Calculated properties

Calculations on SrMg3Au (P21/m) with r2SCAN yield a Mg–Au nearest-neighbor distance of 2.74 Å and a Sr–Au nearest-neighbor distance of 3.17 Å.